Within transition-state theory on HSE06-D3(BJ)//r2SCAN+rVV10 with a ωB97M-V cluster correction, the reaction O-H* + O-Pd(acac)* → (O)2Pd* + Hacac (later ligand exchange; following O-H* + Pd(acac)2 → O-Pd(acac)* + Hacac; the grafted Pd is bonded to one O and one OH of the surface) on amorphous SiO2 with a surface OH density of 4.1 nm⁻² (calculated in a cell of 1.45 square nanometers) (remark: r2SCAN+rVV10 missed its lab check on barriers; may be largely strain; one patch of a glass that a learned potential made; the products lie above the transition state) is found to have a decimal logarithm of the barrier-crossing rate constant in s⁻¹ from the initial state at 100 °C of -0.6, a decimal logarithm of the barrier-crossing rate constant in s⁻¹ from the initial state at 200 °C of 2.2, a decimal logarithm of the barrier-crossing rate constant in s⁻¹ from the initial state at 300 °C of 4.1 and a decimal logarithm of the barrier-crossing rate constant in s⁻¹ from the initial state at 400 °C of 5.4.

Within transition-state theory on rev-vdW-DF2//r2SCAN+rVV10, the etch step (*N)2(*NH)SiF + HF(g) + H2O(g) → (*N)(*NH)SiF2 + *NH + H2O(g) (HF breaking the Si-N back bond (to *N), with H2O as the proton's relay) on amorphous Si3N4 with 4.3 F and 4.3 NH per nm² (at the Si that starts bonded to F at 1.59, N at 1.69, N at 1.80 and N at 1.84 Å, whose 1.80 Å bond breaks, 1.16 nm² cell) (remark: r2SCAN+rVV10 missed its lab check on barriers; a lower path may exist; its edge-sharing tetrahedra may be unusually reactive; one patch of a glass that a learned potential made; one site of one small amorphous model; the surface is metastable, as it has a lower form) is found to have a log10 k (k in s⁻¹, reaction from the adsorbed state, 25 °C) of -7.8, a log10 k (k in s⁻¹, reaction from the adsorbed state, 250 °C) of 0.4 and a log10 k (k in s⁻¹, reaction from the adsorbed state, 600 °C) of 4.8.

The reaction P(SiH3)3(g) + Cl* → P(SiH3)2* + SiH3Cl(g) (exchange with a surface group; the two bonds swap partners) at a surface Si atom on Cl/Si(001)-(2×1) surface (calculated in a cell of 2.36 square nanometers) was studied in transition-state theory on r2SCAN+rVV10 (remark: not checked against measurements), where its base-10 logarithm of the forward reaction rate constant (s⁻¹) from the adsorbed complex at 800 °C equals 2.9.

Within transition-state theory on r2SCAN+rVV10, the reaction SiH2Cl* → SiH2* + Cl* (decomposition of an adsorbed fragment; the group's Cl moves to a surface Ge atom that is three or more bonds from its site, and its Si atom bonds to a surface Ge atom that is two bonds from its site) at the two atoms of one dimer (Ge-SiH2Cl and Ge-Cl) on otherwise clean germanium(001)-2×1, strained by −3.0% in-plane (cell cross-section 2.41 nm² parallel to the surface) (remark: this method missed its lab check on barriers; a higher saddle may lie on the way; a state with two lone dangling bonds may have a lower, spin-polarized form; other bonds change too; the reference surface relaxed to a lower form) is found to have a log10[k(300 °C)/s⁻¹] of 1.8, a log10[k(400 °C)/s⁻¹] of 3.3 and a log10[k(500 °C)/s⁻¹] of 4.5.

The reaction NH* → N* + H* (decomposition of an adsorbed fragment; the group's H moves to a surface Ge atom that is two bonds from its site) bridging the two atoms of one dimer (Si and Si) on otherwise clean 2×1 surface of fully strained Si0.5Ge0.5(001) on Si, in-plane strain −2.0% (cell cross-section 2.36 nm² parallel to the surface) was studied in transition-state theory on r2SCAN+rVV10 (remark: this method missed its lab check on barriers; one random arrangement of the alloy), where its log10[k(400 °C)/s⁻¹] equals -0.9, its log10[k(600 °C)/s⁻¹] equals 2.3, its log10[k(800 °C)/s⁻¹] equals 4.3 and its log10[k(1000 °C)/s⁻¹] equals 5.7.

Within transition-state theory on ωB97M-V//r2SCAN+rVV10, the reaction O-H* + InMe3 → O-InMe2* + CH4 (first ligand exchange) on monoclinic HfO2(-111) with a hydroxylated surface: terminal OH 2.3 nm⁻², bridging OH 2.3 nm⁻², H2O 2.3 nm⁻² (cell cross-section 1.31 nm² parallel to the surface) (remark: r2SCAN+rVV10 missed its lab check on barriers; other bonds change too) is found to have a log10 of the surface reaction rate constant in s⁻¹, starting from the adsorbed state, at 100 °C of 4.8, a log10 of the surface reaction rate constant in s⁻¹, starting from the adsorbed state, at 200 °C of 6.6, a log10 of the surface reaction rate constant in s⁻¹, starting from the adsorbed state, at 300 °C of 7.8 and a log10 of the surface reaction rate constant in s⁻¹, starting from the adsorbed state, at 400 °C of 8.7.

Within transition-state theory on HSE06-D3(BJ)//r2SCAN+rVV10, the reaction H* + H* → H2(g) (recombinative desorption) at two top atoms that face each other across a trough (Ga-H and As-H) on otherwise bare GaAs(110) (cell cross-section 1.35 nm² parallel to the surface) (remark: r2SCAN+rVV10 missed its lab check on barriers) is found to have a log10[k(400 °C)/s⁻¹] of 8.0, a log10[k(550 °C)/s⁻¹] of 8.9 and a log10[k(700 °C)/s⁻¹] of 9.6.

The reaction AlMe2(OiPr) → AlMe(OiPr)* + Me* (dissociative adsorption) on bare Al(111) surface (cell cross-section 1.10 nm² parallel to the surface) was studied in transition-state theory on rev-vdW-DF2//r2SCAN+rVV10 (remark: r2SCAN+rVV10 missed its lab check on barriers), where its log10 of the surface reaction rate constant in s⁻¹, starting from the adsorbed state, at 100 °C equals 5.1, its log10 of the surface reaction rate constant in s⁻¹, starting from the adsorbed state, at 200 °C equals 6.7, its log10 of the surface reaction rate constant in s⁻¹, starting from the adsorbed state, at 300 °C equals 7.8 and its log10 of the surface reaction rate constant in s⁻¹, starting from the adsorbed state, at 400 °C equals 8.5.

The reaction NH3 → NH2* + H* (dissociative adsorption) on bare rutile TiO2(110) (1.15 nm² cell) was studied in transition-state theory on r2SCAN+rVV10 (remark: this method missed its lab check on barriers; sensitive to the slab's thickness), where its log10 of the surface reaction rate constant in s⁻¹, starting from the adsorbed state, at 100 °C equals 3.4, its log10 of the surface reaction rate constant in s⁻¹, starting from the adsorbed state, at 200 °C equals 5.2, its log10 of the surface reaction rate constant in s⁻¹, starting from the adsorbed state, at 300 °C equals 6.4 and its log10 of the surface reaction rate constant in s⁻¹, starting from the adsorbed state, at 400 °C equals 7.3.

Within transition-state theory on r2SCAN+rVV10, the reaction In (adatom) + Ge (top layer) → In (top layer) + Ge (adatom) (an adatom's exchange into the top layer) on clean Ge(001) 2×1 (cell cross-section 2.56 nm² parallel to the surface) (remark: not checked against measurements; may be too high, as neighbouring dimers tilt alike at a saddle) is found to have a log10[k(300 °C)/s⁻¹] of 1.9, a log10[k(400 °C)/s⁻¹] of 3.5 and a log10[k(500 °C)/s⁻¹] of 4.7.

The reaction Cl* + H* → HCl(g) (recombinative desorption) at two bonded surface atoms (In-Cl and P-H) on otherwise clean InP(110) (1.47 nm² cell) was studied in transition-state theory on ωB97M-V//r2SCAN+rVV10 (remark: r2SCAN+rVV10 missed its lab check on barriers), where its log10[k(400 °C)/s⁻¹] equals 1.2, its log10[k(550 °C)/s⁻¹] equals 3.4 and its log10[k(700 °C)/s⁻¹] equals 4.8.